According to RPBE at r²SCAN's lattice, a nitrogen substitutional on oxygen adjacent to an aluminum substitutional on germanium (N(O)–Al(Ge)) in α-quartz GeO2 (space group P3_121) (charge +1, C1 symmetry) has a bond length r(N–O) in the defect centre of 1.342 Å.